compound & symmetry & case & method & remark & result \\
\hline
Sc$_4$In$_2$N & I4/mmm, no. 139 & - & r²SCAN & - & density of states within about 0.2 eV of the Fermi level 0.611 states/eV per atom \\
Be$_5$Zr & P6/mmm, no. 191 & - & MS2 & - & density of states within about 0.2 eV of the Fermi level 0.271 states/eV per atom \\
MnIr & Cmmm, no. 65 & - & GGA-PBEsol & not the ground state & density of states within about 0.2 eV of the Fermi level 1.085 states/eV per atom; mean Fermi velocity 2.906 10⁵ m/s; spin polarisation near the Fermi level 11.20 %; largest spin moment on one atom 1.338 μB \\
Ga$_2$Al$_3$P$_2$N$_3$ & R3m, no. 160 & - & r²SCAN & - & density of states within about 0.2 eV of the Fermi level 0.059 states/eV per atom \\
ZrTaRu$_2$ & Fm-3m, no. 225 & - & PBEsol+SOC & - & density of states within about 0.2 eV of the Fermi level 0.895 states/eV per atom; mean Fermi velocity 3.715 10⁵ m/s \\
ScRh$_2$Si$_2$ & I4/mmm, no. 139 & on the lattice of ScCu2Si2 & GGA-PBEsol & - & density of states within about 0.2 eV of the Fermi level 0.406 states/eV per atom; Drude plasma energy (mean over directions) 4.789 eV; Drude plasma energy (in the basal plane) 3.981 eV; Drude plasma energy (along c) 6.091 eV; resistivity times mean free path, ρλ (mean over directions) 13.45 10⁻¹⁶ Ω m²; resistivity times mean free path, ρλ (in the basal plane) 18.06 10⁻¹⁶ Ω m² \\
Hf$_4$MoPd & P4/mmm, no. 123 & - & LDA & - & density of states within about 0.2 eV of the Fermi level 1.222 states/eV per atom \\
Ti$_2$TaAl$_3$ & Pmmm, no. 47 & - & LDA & - & density of states within about 0.2 eV of the Fermi level 0.645 states/eV per atom \\
ZrTiTe4 & P2/m & +3.6% shear strain between [010] and [100] & vdW-DF3-opt1 & doubtful & density of states within about 0.2 eV of the Fermi level 0.360 states/eV per atom \\
HfTiRuN$_3$ & I4mm, no. 107 & - & r²SCAN & - & density of states within about 0.2 eV of the Fermi level 0.245 states/eV per atom; Drude plasma energy (mean over directions) 4.732 eV; Drude plasma energy (in the basal plane) 5.633 eV; Drude plasma energy (along c) 1.924 eV; resistivity times mean free path, ρλ (mean over directions) 14.87 10⁻¹⁶ Ω m²; resistivity times mean free path, ρλ (in the basal plane) 10.57 10⁻¹⁶ Ω m² \\
SrAuZn$_3$ & I4mm, no. 107 & - & r²SCAN & - & density of states within about 0.2 eV of the Fermi level 0.489 states/eV per atom; Drude plasma energy (mean over directions) 5.858 eV; Drude plasma energy (in the basal plane) 6.342 eV; Drude plasma energy (along c) 4.745 eV; resistivity times mean free path, ρλ (mean over directions) 11.29 10⁻¹⁶ Ω m²; resistivity times mean free path, ρλ (in the basal plane) 9.355 10⁻¹⁶ Ω m² \\
Cr3Si-type Mo$_3$Sn & - & -2% biaxial strain in the (001) plane & HISS & - & density of states within about 0.2 eV of the Fermi level 0.448 states/eV per atom; energy relative to the unstrained cell 23.15 meV/atom; mean in-plane stress, positive in tension -11.83 GPa \\
Au$_3$SF$_2$ & Immm, no. 71 & +2.4% uniaxial strain along [100], other dimensions held & rVV10 & - & density of states within about 0.2 eV of the Fermi level 0.282 states/eV per atom; energy relative to the unstrained cell 3.112 meV/atom; uniaxial stress, positive in tension 2.382 GPa \\
white tin (Sn) & - & -1% biaxial strain in the (110) plane & r²SCAN+rVV10 & - & density of states within about 0.2 eV of the Fermi level 0.429 states/eV per atom; mean Fermi velocity 13.55 10⁵ m/s; Drude plasma energy (mean over directions) 9.170 eV; resistivity times mean free path, ρλ (mean over directions) 8.659 10⁻¹⁶ Ω m²; energy relative to the unstrained cell 2.045 meV/atom; mean in-plane stress, positive in tension -1.188 GPa \\
HfZr$_3$N & Pm-3m, no. 221 & - & LDA & - & density of states within about 0.2 eV of the Fermi level 0.864 states/eV per atom \\
BaSrAlGe & Amm2, no. 38 & - & r²SCAN & - & density of states within about 0.2 eV of the Fermi level 0.491 states/eV per atom; mean Fermi velocity 2.902 10⁵ m/s; Drude plasma energy (mean over directions) 1.960 eV; resistivity times mean free path, ρλ (mean over directions) 44.15 10⁻¹⁶ Ω m² \\